Q: What does PBEsol give for cubic Y$_{2}$AuPd intermetallic in #225 (remark: without LO-TO splitting)?
A: The top zone-centre optical mode is 166 cm-1.

Task: estimate the PBEsol result for WNi in Cmcm.
Answer: density ρ 15.60 g/cm3, mean nearest-neighbour distance 2.494 Å, unit cell dimension a 2.587 Å, b-axis lattice constant 9.831 Å, unit cell dimension c 4.059 Å and mean bond length between the W site and its 14 nearest neighbours 2.773 Å

Task: estimate the MACE-MPA-0 (machine-learned potential) result for scheelite WSrO$_{4}$ (-0.75% uniaxial strain parallel to [110]).
Answer: V/N 15.4 A^3/atom

Q: What does HSE06 give for orthorhombic Ru$_{5}$Pt$_{3}$ intermetallic in #38?
A: The computed electronic band gap is 0.00 eV.